DFT results

| Formula | Space group | Method | Remark | Highest zone-center phonon frequency [cm-1] |
|---|---|---|---|---|
| SnSi$_{3}$ | P3m1 | DFT (PBEsol) | without LO-TO splitting | 457 |